Simulation summary

MnFe₂Co₃ intermetallic (P3̄m1, trigonal), (112̄0) facet
functional: r2SCAN
work function Φ: 4.85 eV

CsVF₆ (cesium vanadium fluoride) (R3̄, rhombohedral)
functional: r2SCAN
calculated E_g: 3.66 eV

PbGe₅₁ (lead germanide) (P1, triclinic), (1̄11) facet
functional: r2SCAN
surface energy per unit area: 1.00 J/m^2

Cs₄Li₃CuSe₂S₂ (P4̄m2, tetragonal)
functional: HSE06
calculated smallest direct band-gap energy E_g,dir: 2.82 eV
calculated electronic band gap E_g with SOC included: 2.72 eV

La₅Tl₃ intermetallic (P4/ncc, tetragonal)
functional: r2SCAN
formation energy per atom: -0.47 eV atom⁻¹

BiSbTeS₂ (Pnma, orthorhombic)
functional: the study of doping limits (r2SCAN+rVV10, against HSE06's band edges)
p-type doping limit relative to the valence band maximum: 0.39 eV
n-type doping limit (E_CBM − E_F): 0.19 eV

SrLaPt₆P₂ (strontium lanthanum platinum phosphide) (P4̄m2, tetragonal), (100) facet
functional: RPBE
RPBE ΔE_ads(*O): 0.16 eV
DFT-RPBE CO adsorption energy: -1.13 eV
O adsorption energy minus CO adsorption energy (RPBE): 1.29 eV

AgAuScInO4 (R3m)
functional: r2SCAN+rVV10
formation energy per atom: -1.86 eV atom⁻¹

BaSrZrTiN4 (P4mm)
functional: HSE06
calculated E_g: 1.86 eV

PaAl3 (Pm-3m)
functional: r2SCAN
theoretical density: 6.57 g/cc
formation energy ΔE_cp relative to the most competing phases: 30 meV atom⁻¹
atomization energy per atom: 4.54 eV atom⁻¹
DOS at the Fermi level: 1.18 per eV per atom

Hg₁₄CdTe₁₅ (mercury cadmium telluride) (Pm, monoclinic)
functional: r2SCAN+rVV10
theoretical density: 6.92 g/cc
formation energy ΔE_cp relative to the most competing phases: 50 meV atom⁻¹
atomization energy per atom: 1.78 eV atom⁻¹
DOS at the Fermi level: 0.01 per eV per atom

Lu₄Sc₁₁O₂₁ (lutetium scandium oxide) (P1̄, triclinic)
functional: PBEsol
formation energy per atom: -3.52 eV atom⁻¹